Computed values

- clean Cu(111), bis(ethylcyclopentadienyl)ruthenium adsorbed on a full inhibitor layer of p-toluidine (bound by toluidine → C7H8N* + ½ H2; 4.0 per nm²), 1.48 nm² cell: optB88-vdW//r²SCAN+rVV10 (remark: not checked against measurements) E$_{ads}$ of the molecule (negative = bound) -0.82 eV
- amorphous HfO$_{2}$ with 6.7×10¹⁴ OH/cm², tetrakis(dimethylamido)hafnium adsorbed on a full inhibitor layer of benzoic acid (bound by PhCOOH + OH* → C7H5O2* + H2O; 5.0 per nm²), less one molecule per cell,, 1.19 nm² cell: r²SCAN+rVV10 (remark: not checked against measurements; one patch of a glass that a learned potential made) E$_{ads}$ of the molecule (negative = bound) -0.76 eV
- methylated amorphous SiO2 (a model of SiOCH), with 2.8 Si-CH3 and 1.4 OH per nm², bis(hexafluoroacetylacetonato)copper adsorbed on a full inhibitor layer of (dimethylamino)trimethylsilane (bound by SiMe3(NMe2) + H* → SiC3H9* + C2H7N; 0.7 per nm²), 1.45 nm² cell: optB88-vdW//r²SCAN+rVV10 (remark: not checked against measurements; crowded by its periodic images; one patch of a glass that a learned potential made; the slab may have a lower form) E$_{ads}$ of the molecule (negative = bound) -1.35 eV
- clean TiN(100), reaction [C4H9S]* + RuCpEt(CO)2 → [C4H9S]Ru(C5H5)Et(CO)* + CO (RuCpEt(CO)2 = dicarbonyl(cyclopentadienyl)(ethyl)ruthenium) at a full inhibitor layer of butanethiol (bound by BuSH → C4H9S* + ½ H2; 5.6 per nm²), less one molecule per cell,, 1.78 nm² cell: rev-vdW-DF2//r²SCAN+rVV10 (remark: not checked against measurements; a higher saddle may lie on the way; from a constrained structure, not a true saddle; its electronic state is in doubt; the reference layer relaxed to a lower form) ΔE‡ (from the adsorbed state) 3.51 eV
- tungsten (110) surface with an ordered (2×1) oxygen adlayer in three-fold hollows at half-monolayer coverage, reaction RuO4 → RuO3* + O*, 1.13 nm² cell, gas at 10 Pa: transition-state theory on rev-vdW-DF2//r²SCAN+rVV10 (remark: this method missed its lab check on sticking probabilities; a bond of the adsorbed molecule is much longer than in the gas; a higher saddle may lie on the way; a lower path may exist; includes a rearrangement of the surface; other bonds change too; the product can fall back, so it assumes a further step that takes 1 s) common logarithm of the net per-site reaction rate in s⁻¹ at 150 °C, competition from other reactions ignored -0.3, common logarithm of the net per-site reaction rate in s⁻¹ at 250 °C, competition from other reactions ignored -0.2, common logarithm of the net per-site reaction rate in s⁻¹ at 350 °C, competition from other reactions ignored -0.1, common logarithm of the net per-site reaction rate in s⁻¹ at 450 °C, competition from other reactions ignored -0.1
- clean Ru(0001), bis(diethylamino)silane adsorbed on a full inhibitor layer of butanethiol (bound by BuSH → C4H9S* + ½ H2; 5.7 per nm²), less one molecule per cell,, 1.57 nm² cell, gas at 10 Pa: transition-state theory on rev-vdW-DF2//r²SCAN+rVV10 (remark: not checked against measurements; with estimated vibrations) log10(θ) at adsorption-desorption equilibrium for the intact molecule, 250 °C, reactions ignored -10.1
- clean Mo(110), H2 adsorbed on a full inhibitor layer of trimethylamine (bound by NMe3 → C3H8N* + ½ H2; 3.3 per nm²), 1.54 nm² cell: r²SCAN+rVV10 (remark: this method missed its lab check on layers' densities and losses) E$_{ads}$ of the molecule (negative = bound) -0.10 eV